Simulation summary

interstitial H near the Si(001)/Al₂O₃ interface, 3.7 Å into Si from interface 1, upper Si(001)/Al₂O₃ interface, 2 Si bonds at q = +1, 1 Si bonds at q = -1 / HSE06 (remark: one site in one model) / integrated spin density in charge state 0 1 Bohr magnetons / d_min of the H atom (bond to Si, q = 0) 1.608 Å / partial charge of the hydrogen atom from intrinsic atomic orbitals, charge state 0 -0.10 e / largest local magnetic moment by Hirshfeld analysis, on Si, charge state 0 0.25 Bohr magnetons
interstitial H near the Ge(110)/GeO₂ interface, d = 0.9 Å from interface 2 into a-GeO₂, bonding: 1 O (q = +1), 1 O (q = -1) / HSE06 (remark: one site in one model; the H stays a proton, with its electrons on the stack's own atoms) / integrated spin density in charge state 0 1 Bohr magnetons / d_min of the H atom (bond to O, q = 0) 0.975 Å / partial charge of the hydrogen atom from intrinsic atomic orbitals, charge state 0 0.39 e / largest local magnetic moment by Hirshfeld analysis, on Ge, charge state 0 0.41 Bohr magnetons
O-site N with added H close to the a-HfO₂/a-InGa₃Zn₂O₈ interface, 2.3 Å from interface 1 on the amorphous InGa₃Zn₂O₈ side / HSE06 (remark: one site in one model) / integrated spin density in charge state +2 0.00 Bohr magnetons
C on Si's site near the interface of SiO2 on 4H-SiC(1-100), 0.3 Å into the 4H-SiC from interface 2, at a site bonded to 3 C + 1 O / HSE06 (remark: one site in one model) / integrated spin density in charge state +2 0.00 Bohr magnetons / shortest interatomic distance from the C atom to a bonded neighbor, C, charge state +2 1.277 Å / partial charge of the carbon atom from intrinsic atomic orbitals, charge state +2 0.20 e
near-interfacial O_i defect in an a-HfO₂/a-SiO₂ stack, host a-SiO₂, depth from interface 1: 4.0 Å, bonded neighbors: 2 O at q = +2, 3 Hf at q = -2 / HSE06 (remark: one site in one model; its depth differs with its charge) / integrated spin density in charge state +2 0.00 Bohr magnetons / shortest interatomic distance from the O atom to a bonded neighbor, O, charge state +2 1.417 Å / partial charge of the oxygen atom from intrinsic atomic orbitals, charge state +2 0.03 e
Ge on Si's site near the interface of SiO2 on Si0.75Ge0.25(110) strained to Si, 0.6 Å deep in the a-SiO₂ layer measured from interface 1, bonded to 4 O / HSE06 (remark: one site in one model) / integrated spin density in charge state 0 0.00 Bohr magnetons / d_min of the Ge atom (bond to O, q = 0) 1.743 Å / partial charge of the germanium atom from intrinsic atomic orbitals, charge state 0 1.23 e
Ge on Si's site near the interface of HfO2/SiO2 on Si(001), 1.2 Å into the amorphous SiO2 from interface 2, the first interface of SiO2 with HfO2, at a site bonded to 4 O / HSE06 (remark: one site in one model) / integrated spin density in charge state 0 0.00 Bohr magnetons / d_min of the Ge atom (bond to O, q = 0) 1.717 Å / partial charge of the germanium atom from intrinsic atomic orbitals, charge state 0 1.63 e
N vacancy near the SiO₂/polar-GaN interfaces, interface 2: N-polar GaN(0001̄) against SiO₂, site 0.7 Å into GaN with 3 Ga and 1 Si neighbours / HSE06 (remark: one site in one model; the defect moves or rebonds away from this site) / integrated spin density in charge state +1 0.00 Bohr magnetons / shortest distance between neighbouring atoms across the vacancy, Si-Ga, charge state +1 3.01 Å
Ga-site W with added F close to the a-HfO₂/a-InGaZnO₄ interface, 1.4 Å from interface 1 on the amorphous InGaZnO₄ side / HSE06 (remark: one site in one model) / integrated spin density in charge state +2 0.00 Bohr magnetons
Si dangling bond (backed by three N) after O addition, near the interface of Si₃N₄ on the polar faces of GaN, 1.0 Å into amorphous Si₃N₄ from interface 2 (N face, (0001̄), of GaN) / HSE06 (remark: one site in one model; the passivant also bonds to other atoms) / integrated spin density in charge state 0 1 Bohr magnetons / d_min of the O atom (bond to Si, q = 0) 1.594 Å / partial charge of the oxygen atom from intrinsic atomic orbitals, charge state 0 -0.94 e / largest local magnetic moment by Hirshfeld analysis, on N, charge state 0 0.74 Bohr magnetons
near-interface O_i at the GaN(0001)/Al₂SiO₅ interface, 0.0 Å into the amorphous Al2SiO5 from interface 2, the N face, (000-1), of GaN against Al2SiO5, bonded to 1 Al + 3 Ga at charge +2, bonded to 1 Ga + 2 Si at charge -2 / HSE06 (remark: one site in one model) / integrated spin density in charge state 0 0.00 Bohr magnetons / d_min of the O atom (bond to N, q = 0) 1.446 Å / partial charge of the oxygen atom from intrinsic atomic orbitals, charge state 0 -0.56 e
Zn-site W with added H close to the a-HfO₂/a-InGaZn₄O₇ interface, 0.3 Å from interface 1 on the amorphous HfO₂ side / HSE06 (remark: one site in one model) / integrated spin density in charge state +2 1 Bohr magnetons / largest local magnetic moment by Hirshfeld analysis, on W, charge state +2 0.69 Bohr magnetons
interstitial H near the interface of amorphous La2O3 on amorphous SiO2, 1.6 Å into the amorphous La2O3 from interface 1, bonded to 1 La + 1 O at charge +1, bonded to 3 La at charge -1 / HSE06 (remark: one site in one model; the H stays a proton, with its electrons on the stack's own atoms) / integrated spin density in charge state 0 1 Bohr magnetons / d_min of the H atom (bond to O, q = 0) 1.012 Å / partial charge of the hydrogen atom from intrinsic atomic orbitals, charge state 0 0.26 e / largest local magnetic moment by Hirshfeld analysis, on La, charge state 0 0.22 Bohr magnetons
an extra Rh atom in amorphous SiOₓ with x = 1.75, charge +1, mean over cells / r2SCAN (remark: the glass is a bond-switching model) / M_tot at the migration TS 0.0 Bohr magnetons / nearest-neighbor distance of Rh at the transition state of migration 2.15 Å / strain energy of the amorphous host at the migration saddle point 2.32 eV
near-interfacial F_i defect in an a-Al₂O₃/a-InGaZn₄O₇ stack, 0.3 Å inward from interface 1 in amorphous Al₂O₃, bonded to 2 Al at q = +3 and to 1 Al + 1 Zn at q = -1 / HSE06 (remark: one site in one model) / integrated spin density in charge state -1 0.00 Bohr magnetons / d_min of the F atom (bond to Al, q = -1) 1.929 Å / partial charge of the fluorine atom from intrinsic atomic orbitals, charge state -1 -0.64 e
arsenic vacancy near the interface of (110)-oriented In₀.₅Ga₀.₅As with Al₂O₃, site 5.0 Å inside In₀.₅Ga₀.₅As from interface 1, where the upper (110) face of In₀.₅Ga₀.₅As meets Al₂O₃, with 2 Ga and 2 In nearest neighbours / HSE06 (remark: one site in one model) / integrated spin density in charge state +1 0.00 Bohr magnetons / shortest In–In internuclear distance across the vacancy with defect charge q = +1 3.14 Å
Ge dangling bond (backed by two Si and one Ge) with N in place of the Ge near the interface of SiO2 on relaxed Si0.25Ge0.75(001), in the Si₀.₂₅Ge₀.₇₅, 1.4 Å away from interface 1 / HSE06 (remark: one site in one model) / integrated spin density in charge state +1 1 Bohr magnetons / d_min of the N atom (bond to Si, q = +1) 1.673 Å / partial charge of the nitrogen atom from intrinsic atomic orbitals, charge state +1 -0.95 e / largest local magnetic moment by Hirshfeld analysis, on Ge, charge state +1 0.52 Bohr magnetons
Al-site Zn near the a-Al₂O₃/a-InGa₃Zn₂O₈ interface, 0.2 Å deep in the a-Al₂O₃ layer measured from interface 2, bonded to 4 O / HSE06 (remark: one site in one model) / integrated spin density in charge state -1 0.00 Bohr magnetons / d_min of the Zn atom (bond to O, q = -1) 1.918 Å / partial charge of the zinc atom from intrinsic atomic orbitals, charge state -1 1.54 e
P on In's site near the interface of pseudomorphic In0.5Ga0.5As on InP(001), 3.8 Å into the InP from interface 1, at a site bonded to 4 P / HSE06 (remark: one site in one model) / integrated spin density in charge state +1 1 Bohr magnetons / shortest interatomic distance from the P atom to a bonded neighbor, P, charge state +1 2.272 Å / partial charge of the phosphorus atom from intrinsic atomic orbitals, charge state +1 0.28 e / largest local magnetic moment by Hirshfeld analysis, on P, charge state +1 0.32 Bohr magnetons